Calculated properties

Crystal & Space group & System & Theory & Shortest distance from Lu to the nearest Lu [Å] & Shortest distance from Lu to the nearest Al [Å] & Shortest distance from Al to the nearest Al [Å] \\
\hline
Al$_2$Lu & Fd$\bar{3}$m, #227 & random distribution of aluminum vacancies, 5.9 per 100 lattice sites, or 9% of the Al sites & GGA-PBEsol & 3.20 & 3.09 & 2.62 \\